Computed values

The (0 0 1) surface of Er2Cu2O5 (Pna21) (outermost layer half a plane of O, subsurface Cu, from the bulk band edges) was studied in r2SCAN (remark: 4f levels left out), where its VBM depth below vacuum equals 5.82 eV.
The (1 1 0) surface of orthorhombic Cu2MnGeS4 (outermost layer MnS, subsurface CuS, from the bulk band edges) was studied in r2SCAN, where its VBM depth below vacuum equals 5.11 eV.